We ran harmonic transition-state theory on r2SCAN+rVV10//rev-vdW-DF2 on the reaction Ru(chd)(CO)3* → Ru(cyclo[CH2CHCHCHCHCH])(CO)3* + H* on Ru(10-15) precovered with 1.2 chd per nm² (1.69 nm² cell, chd: 1,3-cyclohexadiene) (remark: the same calculation in rev-vdW-DF2 missed its lab check on clean surfaces' barriers; no saddle, as the path falls straight to the products; may be too fast, as any rise to the separated fragments isn't counted) and found that its log10 of the reaction probability per collision from the gas (300 °C, if the layer doesn't block it) is 0.0.